[r²SCAN ΔSCF] amorphous InGaZnO4, In atom (with a share of the trapped electrons; neighbours O at 2.13, 2.19, 2.20 and 2.51 Å; nearest metal Zn at 2.75 Å; 3.85 Å from the defect) at an O vacancy holding one H (charge -1; as H on metal; the missing O was bonded to 1 Ga and 2 Zn; nearest metals Ga at 1.7 Å, Zn at 1.9 Å, Zn at 2.1 Å, Ga at 3.2 Å and Ga at 3.6 Å) (remark: not checked against measurements; a learned potential made the glass; it may ionize in a larger cell; metals trap two of the electrons, and in HSE06 such forms are almost never as stable as charge +1; without the cell's charged background, about 0.2 eV higher per unit of positive charge): ΔEB(In 3d) with respect to the pristine-film In average = -0.79 eV